Computed values

VSi₂ (#180), disorder due to antisite defects, LRO parameter 0.76, ordered = 1, random = 0 by PBEsol -> typical nearest-neighbor distance d(V–V) 2.79 angstrom, typical separation of V from its nearest Si neighbour 2.46 angstrom, typical nearest-neighbor distance d(Si–Si) 2.46 angstrom
VAl₃ (#139), disorder due to antisite defects, D0₂₂-type, Bragg-Williams order parameter 0.75, ordered: 1, random: 0 by PBEsol -> typical nearest-neighbor distance d(V–V) 2.81 angstrom, typical separation of V from its nearest Al neighbour 2.64 angstrom, typical nearest-neighbor distance d(Al–Al) 2.66 angstrom